Simulation summary

When N_i in B4 zinc oxide (charge 0, spin 1/2, about Cs symmetry, nucleus: Zn with 4 O at 1.93 to 1.97 Å, 2.69 Å from the atom with the most spin, mean of 2 alike) is calculated with HSE06 (remark: the isotropic part lacks core polarization), the ⁶⁷Zn principal hyperfine coupling constant (smallest in magnitude) is 8.93 MHz, the zinc-67 hyperfine interaction along the principal axis of intermediate coupling strength is 9.35 MHz and the ⁶⁷Zn HFC tensor eigenvalue of greatest magnitude is 15.5 MHz.